{"compound": "Zn4Cd2SeS5", "space_group": "P1", "method": "DFT-LDA", "remark": "doubtful: it includes the strain energy of another functional's geometry", "enthalpy of mixing ΔH_mix from the Cc end members CdZn2Se3 and CdZn2S3 [meV/atom]": 3.628}
{"compound": "Zn2CdSeS2", "space_group": "Cc", "method": "MS-B86bl", "remark": "doubtful: it includes the strain energy of another functional's geometry", "enthalpy of mixing ΔH_mix from the Cc end members CdZn2Se3 and CdZn2S3 [meV/atom]": 4.612}